Computed values

PBEsol predicts that CsNa2LaI6 (R3) has a shear modulus (VRH average) of 3.60 GPa, a Hill-averaged Young's modulus of 9.74 GPa, a single-crystal elastic constant C11 of 15.87 GPa, a single-crystal elastic constant C12 of 9.93 GPa and a single-crystal elastic constant C13 of 7.83 GPa.

r²SCAN gives Mn2Co (P-3m1) (remark: doubtful) a shear modulus (VRH average) of 65.61 GPa, a Hill-averaged Young's modulus of 164.0 GPa, a single-crystal elastic constant C11 of 231.2 GPa, a single-crystal elastic constant C12 of 91.84 GPa, a single-crystal elastic constant C13 of 43.21 GPa and a single-crystal elastic constant C33 of 183.7 GPa.

PET-OMat-S (machine-learned potential) gives Sc2CuRh3Si4 (C222) a shear modulus (VRH average) of 59.53 GPa, a Hill-averaged Young's modulus of 157.6 GPa, a maximum zone-centre phonon frequency ω_max of the modelled cell of 489.2 cm^-1, an alloy formation enthalpy from the I4/mmm parent compounds ScRh2Si2 and ScCu2Si2 of 25.36 meV/atom, a Poisson's ratio νH in the Hill approximation of 0.324 and a longitudinal wave velocity of the polycrystalline aggregate of 6.086 km/s.

PET-OMAD-S (machine-learned potential) gives Cd2HgS2Se (Imm2) a shear modulus (VRH average) of 14.90 GPa, a Hill-averaged Young's modulus of 41.09 GPa, a Poisson's ratio νH in the Hill approximation of 0.379, a longitudinal wave velocity of the polycrystalline aggregate of 3.551 km/s, a shear sound speed (polycrystalline) of 1.569 km/s and a ΘD (elastic) of 178.0 K.

PBEsol predicts that Ac4N2S3 (C2/m) has a shear modulus (VRH average) of 27.85 GPa, a Hill-averaged Young's modulus of 71.61 GPa, a Poisson's ratio νH in the Hill approximation of 0.286, a longitudinal wave velocity of the polycrystalline aggregate of 3.639 km/s and a shear sound speed (polycrystalline) of 1.993 km/s.

PBEsol predicts that Cd3Hg2SeTe4 (I-4m2) has a shear modulus (VRH average) of 13.72 GPa, a Hill-averaged Young's modulus of 37.19 GPa, a single-crystal elastic constant C11 of 66.65 GPa, a single-crystal elastic constant C12 of 25.96 GPa, a single-crystal elastic constant C13 of 37.35 GPa and a single-crystal elastic constant C33 of 52.23 GPa.

PET-OMAD-S (machine-learned potential) predicts that YNbN2 (P6_3/mmc) has a shear modulus (VRH average) of 153.2 GPa, a Hill-averaged Young's modulus of 375.2 GPa, a single-crystal elastic constant C11 of 407.7 GPa, a single-crystal elastic constant C12 of 145.8 GPa, a single-crystal elastic constant C13 of 114.0 GPa and a single-crystal elastic constant C33 of 478.0 GPa.

EAM (force field) gives W5Fe (P4/mmm) a shear modulus (VRH average) of 137.0 GPa, a Hill-averaged Young's modulus of 351.6 GPa, a single-crystal elastic constant C11 of 465.1 GPa, a single-crystal elastic constant C12 of 189.6 GPa, a single-crystal elastic constant C13 of 183.1 GPa and a single-crystal elastic constant C33 of 397.2 GPa.

PET-OMAD-S (machine-learned potential) predicts that K2NiCl4 (P4/mmm) has a shear modulus (VRH average) of 7.51 GPa, a Hill-averaged Young's modulus of 19.02 GPa, a single-crystal elastic constant C11 of 29.11 GPa, a single-crystal elastic constant C12 of 3.10 GPa, a single-crystal elastic constant C13 of 8.82 GPa and a single-crystal elastic constant C33 of 22.19 GPa.

r²SCAN predicts that alpha-AlF3 has a shear modulus (VRH average) of 70.38 GPa, a Hill-averaged Young's modulus of 140.1 GPa, a single-crystal elastic constant C11 of 121.5 GPa, a single-crystal elastic constant C12 of -45.04 GPa, a single-crystal elastic constant C13 of 35.93 GPa and a single-crystal elastic constant C33 of 193.0 GPa.

MACE-MPA-0 (machine-learned potential) gives CdHgZn4Se2Te4 (C2) a shear modulus (VRH average) of 17.93 GPa, a Hill-averaged Young's modulus of 47.34 GPa, a maximum zone-centre phonon frequency ω_max of the modelled cell of 183.3 cm^-1, an alloy formation enthalpy from the Imm2 parent compounds HgZn2SeTe2 and CdZn2SeTe2 of -0.194 meV/atom, a Poisson's ratio νH in the Hill approximation of 0.320 and a longitudinal wave velocity of the polycrystalline aggregate of 3.433 km/s.

PET-OMat-S (machine-learned potential) gives Mg2LaInSi (I4mm) a shear modulus (VRH average) of 32.57 GPa, a Hill-averaged Young's modulus of 81.71 GPa, a single-crystal elastic constant C11 of 93.15 GPa, a single-crystal elastic constant C12 of 35.67 GPa, a single-crystal elastic constant C13 of 40.12 GPa and a single-crystal elastic constant C33 of 81.11 GPa.

PET-MAD-S 1.6 (machine-learned potential) predicts that MgCd2Zn2Te5 (R3m) has a shear modulus (VRH average) of 15.68 GPa, a Hill-averaged Young's modulus of 41.65 GPa, a single-crystal elastic constant C11 of 62.61 GPa, a single-crystal elastic constant C12 of 30.22 GPa, a single-crystal elastic constant C13 of 25.33 GPa and a single-crystal elastic constant C33 of 76.30 GPa.

PET-OMAD-S (machine-learned potential) gives Na3LuO3 (Pm-3m) a shear modulus (VRH average) of 65.86 GPa, a Hill-averaged Young's modulus of 156.9 GPa, a single-crystal elastic constant C11 of 185.9 GPa, a single-crystal elastic constant C12 of 34.07 GPa, a single-crystal elastic constant C44 of 59.89 GPa and a Poisson's ratio νH in the Hill approximation of 0.191.

PET-OMat-S (machine-learned potential) gives CsAlTe2 (C2/c) a shear modulus (VRH average) of 4.31 GPa, a Hill-averaged Young's modulus of 11.23 GPa, a maximum zone-centre phonon frequency ω_max of the modelled cell of 349.8 cm^-1, a Poisson's ratio νH in the Hill approximation of 0.301, a longitudinal wave velocity of the polycrystalline aggregate of 1.963 km/s and a shear sound speed (polycrystalline) of 1.046 km/s.

PET-OMAD-S (machine-learned potential) predicts that Cu2AlGaSe2Te2 (C2) has a shear modulus (VRH average) of 24.98 GPa, a Hill-averaged Young's modulus of 65.83 GPa, a maximum zone-centre phonon frequency ω_max of the modelled cell of 323.0 cm^-1, an alloy formation enthalpy from the I212121 parent compounds CuAlSeTe and CuGaSeTe of 0.724 meV/atom, a Poisson's ratio νH in the Hill approximation of 0.318 and a longitudinal wave velocity of the polycrystalline aggregate of 4.126 km/s.